{"formula": "Σ3 (111) twin boundary in B20 CoSi", "xc": "r2SCAN + Landauer transport", "remark": "this method missed its lab check on pure metals' clean boundaries; sensitive to the cell, as the crystal has few channels; may not be converged", "spin-up resistance-area product [fΩ m²]": 91.0, "spin-down specific resistance [fΩ m²]": 1250}
{"formula": "Co substituting for Al at the Σ3 (111)[1-10] symmetric tilt grain boundary in CsCl-type NiAl", "case": "1.76 solute atoms per nm²", "xc": "r2SCAN + Landauer transport", "remark": "this method missed its lab check on pure metals' clean boundaries; what a magnetic solute adds depends strongly on the functional; may not be converged", "spin-up resistance-area product [fΩ m²]": 1.63, "spin-down specific resistance [fΩ m²]": 2.02}